Computed values

Calculations on amorphous Ta54Si30Al8La8 oxide with r2SCAN (remark: a learned potential made the glass) yield an εs of 11.806. With r²SCAN+rVV10, we obtain for amorphous Ge50Pb50 oxide (remark: a learned potential made the glass) a harmonic cV at 500 K of 0.342 J/(g K) and a harmonic cV at 600 K of 0.352 J/(g K). Calculations on non-crystalline Ta2O5–Bi2O3–TeO2 (24 mol% Ta2O5, 9.3 mol% Bi2O3, 66.7 mol% TeO2) with r²SCAN+rVV10 (remark: a learned potential made the glass; this method failed its lab check; its conductivities tend to be low) yield an Allen-Feldman thermal conductivity at 300 K of 0.566 W/(m K) and a thermal diffusivity at 300 K of 0.267 mm²/s. Calculations on amorphous W76Al24 with r2SCAN (remark: a learned potential made the glass) yield a ρ of 15.163 g cm⁻³, an average number of nearest neighbors per atom of 12.523, an average nearest-neighbor bond length of 2.833 Å and a ΔE_form of 0.273 eV per atom. With r²SCAN+rVV10, we obtain for non-crystalline TiO2–La2O3–HfO2 (58.2 mol% TiO2, 21.2 mol% La2O3, 20.6 mol% HfO2) (remark: a learned potential made the glass) an ion-clamped dielectric constant of 4.66 and an ε(0) of 25.1. Calculations on non-crystalline Ga12Ge6As10Se72 (at.%) with r²SCAN with HSE06's shift (remark: a learned potential made the glass) yield an optical constant n at 1550 nm of 2.689. Calculations on non-crystalline B21H12Si67 (mass density 2.285 g cm⁻³) with r²SCAN+rVV10 (remark: a learned potential made the glass; this method failed its lab check; its conductivities tend to be low) yield an Allen-Feldman thermal conductivity at 300 K of 0.681 W/(m K) and a thermal diffusivity at 300 K of 0.367 mm²/s. Calculations on non-crystalline SiO1.33N0.44 with r²SCAN+rVV10 (remark: a learned potential made the glass; the cells have voids) yield a harmonic cV at 100 K of 0.228 J/(g K), a harmonic cV at 150 K of 0.378 J/(g K), a harmonic cV at 200 K of 0.510 J/(g K), a harmonic cV at 250 K of 0.623 J/(g K), a harmonic cV at 300 K of 0.719 J/(g K) and a harmonic cV at 400 K of 0.866 J/(g K). With r²SCAN+rVV10, we obtain for non-crystalline HfO2–Nb2O5 (82.4 mol% HfO2, 17.6 mol% Nb2O5) (remark: a learned potential made the glass; this method failed its lab check; its conductivities tend to be low) an Allen-Feldman thermal conductivity at 300 K of 0.801 W/(m K) and a thermal diffusivity at 300 K of 0.325 mm²/s. Calculations on amorphous Ge46Sb22Se17Te15 with r²SCAN with HSE06's shift (remark: a learned potential made the glass) yield an optical constant n at 1550 nm of 4.966. With r²SCAN+rVV10, we obtain for amorphous Sb11Te59Se30 (remark: a learned potential made the glass; this method failed its lab check; its conductivities tend to be low) a κAF(100 K) of 0.140 W/(m K), a κAF(150 K) of 0.145 W/(m K), a κAF(200 K) of 0.146 W/(m K), a κAF(250 K) of 0.147 W/(m K), a κAF(400 K) of 0.148 W/(m K) and a κAF(500 K) of 0.149 W/(m K). Calculations on non-crystalline Si56N44 (mass density 2.608 g cm⁻³) with r²SCAN+rVV10 (remark: a learned potential made the glass; this method failed its lab check; its conductivities tend to be low) yield an Allen-Feldman thermal conductivity at 300 K of 1.01 W/(m K) and a thermal diffusivity at 300 K of 0.546 mm²/s.